Simulation summary

compound & space group & theory & wavelength of the reflectance dip [nm] & dip reflectance [%] \\
\hline
Mg$_{3}$PtAl$_{3}$Ge$_{2}$ (magnesium platinum aluminum germanide) & P-62m & r²SCAN & 480 & 53 \\